compound; space group; theory; ordinary refractive index; refractive index for light polarized along the c axis
Be2SeS; I-42d; DFT (r2SCAN); 2.301; 2.302